First-principles data

Compound  Space group  System  Method  N(E) within ~0.2 eV of E_F [states/eV per atom]
C54 TiSi2  Fddd, No. 70  (001) face, 8.6 Å film  DFT (LDA)  0.716